| formula | space group | case | functional | remark | result |
|---|---|---|---|---|---|
| amorphous InGaZnO4 with 6.9 OH groups/nm² | - | surface Ga atom (bonded to 4 O, and to O of the adsorbate; 2.7 Å below the adsorbate-free surface's top heavy atom) beside the adsorbed product of the step O-MoO2Cl* + H2O → O-MoO2(OH)* + HCl (earlier: MoO2Cl2 binds at O-H and loses Cl as HCl), surface concentration Γ = 0.86 nm⁻² | r2SCAN ΔSCF on r2SCAN+rVV10 geometries | its lab check passed, but had no case like this; one small patch, and a learned potential made the glass; the surface is metastable, as it has a lower form; its calibration, in a metal, may not carry over; the product may have lower forms | Ga 2p3/2 binding energy (referenced to the vacuum level of the adsorbate-free surface, calibrated to one measured line) 1122.12 eV |
| gas-phase dissociative electron attachment e⁻ + ZnEt(CF3) → ZnEt⁻ + CF3 | - | - | PBE0-D3(BJ)//ωB97X-D3(BJ) | not checked against measurements | thermodynamic energy threshold E_thr at 0 K 2.26 eV |
| monoclinic hafnium dioxide | #14 | point defect C_i, N↑ − N↓ equivalent to 0 μB at q = 0 and 1 μB at q = -1, higher-lying local minimum at q = 0 | DFT-HSE06 | one charge is never the lowest (negative U); the host also self-traps holes; from an extrapolated curve; such barriers missed their lab check, and real ones can be far lower | ΔE_b for hole capture, q = -1 (classical, from potential energy curves along the configuration coordinate) 1.18 eV |
| the aqueous reaction CH6O6Si4 (SMILES C[Si]12O[SiH]3O[SiH](O[SiH](O3)O1)O2) + HF → CH7FO6Si4 (SMILES C[Si]1(F)O[SiH]2O[SiH](O)O[SiH](O2)O1) | - | undissociated molecules at 1 mol/L in pure water, no explicit solvent | PBE0-D3(BJ)/SMD//B3LYP-D4 | checked against only a few measurements; the continuum hydrates HF too weakly | Δ_rG(25 °C) -76.3 kJ mol⁻¹ |
| P42/nmc tetragonal HfO2, Dy on 12.5% of cation sites, compensating O vacancies on 3.12% of O sites | - | unstressed, disorder represented by a single Hf28Dy4O62 quasirandom cell | DFT (LDA) | not checked against measurements; the tetragonal cell is distorted, and is tetragonal only on average; the cell is held, and may deform if free | one third of the trace of the optical dielectric tensor 5.08 |
| N in place of O at the 180° domain wall on (010) in polar orthorhombic (Pca21) Hf0.5Zr0.5O2 | - | with the tetragonal pattern reversed and the polar layers in register, which is locally Pbca, cations ordered in planes that alternate along c, charge -1, defect at (0.25, 0.75, 0.25) of the non-polar parent's cell, 3-fold O site, one defect per 53 Å² of wall, wall moving with oxygen crossing the cation plane | PBEsol on r2SCAN+rVV10 geometries | not checked against measurements; uncorrected for its images' field, which can attract the wall | energy barrier for the domain wall to step through the defect in the easier direction 0.729 eV; barrier to the wall stepping through the defect in the less favorable direction 0.777 eV; ΔE_barrier for the DW to pass the defect, overall, easier direction 0.774 eV; overall energy barrier for the domain wall to pass the defect, harder direction 0.806 eV |
| Cu(111) + 1.1 Br nm⁻² (terrace) | - | etch step *CuBr + *Br → CuBr2(g) (the Cu is an adatom, and takes Br from the terrace), 0.88 nm² supercell | RPBE//r2SCAN+rVV10 | not checked against measurements; the open-shell product is less sure | E_rxn to the isolated products 1.66 eV; ΔE_des of the gaseous product 1.80 eV |
| a-Si3N4 with an areal density of 4.3 per nm² for NH2 and 4.3 per nm² for NH | - | reaction N-H* + HfCl4 → N-HfCl3* + HCl, surface cell area 1.16 nm² | r2SCAN+rVV10 | its edge-sharing tetrahedra may be unusually reactive; one patch of a glass that a learned potential made; the slab has a lower form | d(Hf–N) of the new bond in the product 2.05 Å |
| reaction cyclo[CH(SiH2)CHCHCHCH]* → cyclo[CH(SiH)CHCHCHCH]* + H* on Si-terminated ZrSi2(021) (axes c < a < b) | - | - | harmonic transition-state theory on RPBE//rev-vdW-DF2 | - | log10 k_fwd (s⁻¹) at 200 °C 8.0; log10 k_fwd (s⁻¹) at 300 °C 8.9; log10 k_fwd (s⁻¹) at 400 °C 9.5; log10 of the reverse rate constant in s⁻¹ at 300 °C, per site at unit coverages 6.5 |
| (0001) face of bare ruthenium | - | ordered monolayer of the alcohol C12H26O (R-OH → RO* + ½ H2, R = dodecyl), 4.54 × 10¹⁴ molecules/cm², 2 per cell | r2SCAN+rVV10 on rev-vdW-DF2 geometries | this kind of calculation missed its lab check; such changes were mostly too negative | work function shift relative to the uncoated surface -2.02 eV |
| MgO | Fm-3m | Ce on Mg's site, charge +2, no free-carrier scattering, 1e20 defects/cm³ | PBEsol (partly with r2SCAN force constants) + T-matrix and Boltzmann transport | the same calculation in r2SCAN missed its lab check on dopants that give free carriers | lattice thermal conductivity κ_L at 300 K in the mass-only approximation for defect scattering 43.3 W m-1 K-1 |
| amorphous 4:2:3 indium-gallium-zinc oxide | - | O atom (neighbours Ga at 1.86 Å (which has 4 O), Ga at 1.90 Å (4 O), In at 2.18 Å (5 O); 2.46 Å from the defect) at an O vacancy (charge 0; the missing O was bonded to 3 In; nearest metals In at 1.6 Å, In at 2.0 Å, In at 2.2 Å, Ga at 3.0 Å and Zn at 3.2 Å) | LAK with a full core hole on r2SCAN geometries | such values missed their lab check; a learned potential made the glass | O K-edge absorption onset shift relative to the same atom without the defect -0.20 eV; ΔE_centroid (O K-edge XAS, relative to the same atom without the defect) -0.02 eV |
| interstitial hydrogen near the interface between GeO2 and Ge(001) | - | distance to interface 1 = 1.7 Å, in a-GeO2, CN(O) = 1 at q = +1, CN(H) = 1 at q = -1 | HISS | one site in one model; shallow levels aren't counted; its rebonding leaves an atom further out short of a bond; the defect moves or rebonds away from this site; its depth differs with its charge | preferred charge state for a Fermi level at the Ge valence-band edge 1 e; stable charge state with the Fermi level at the conduction band minimum of Ge -1 e |
| Si(100)-(2×1), with one OH and one H on each dimer, and every OH on the same side of the row, then modified (OH replaced by F: 1.7 per nm²) | - | recoil ejection of F from the surface, kick along the outward normal to the F atom, which has 1 F-Si bond to the surface and lies 0.66 Å below the highest atom, 1.18 nm² cell at 0 K | RPBE on r2SCAN geometries | the same calculation in r2SCAN missed its lab check on differences between elements' cohesive energies | energy cost of removing a neutral fluorine atom with all atomic positions fixed 5.57 eV |
| free-standing (100) slab of polar orthorhombic (Pca21) ZrO2 with 6 cation layers | - | polar axis c, 1×2 cell, bare, doped with 2 N for O and 1 O vacancy per 51 Å² cell, dopants in the outermost cation layer | one-shot HSE06 on r2SCAN+rVV10 orbitals and geometries | not checked against measurements; the doped film is only metastable; the k-mesh can miss a band edge | ionisation energy at the face closer to the dopants 7.28 eV; far-side ionization potential (IP) 7.86 eV; dopant-side electron affinity 3.00 eV; E_vac − E_CBM at the far surface 3.58 eV; calculated band-gap energy (counting any surface states) 4.28 eV |
| the reaction CH2C(O)CHC(CH2)O* → CH2C(O)CHC(CH)O* + H* on Co(0001) | - | - | harmonic transition-state theory on r2SCAN+rVV10//rev-vdW-DF2 | the same calculation in rev-vdW-DF2 missed its lab check on barriers; its magnetic state may differ from rev-vdW-DF2's | log10 of the reverse rate constant in s⁻¹ at 300 °C, per site at unit coverages 6.1 |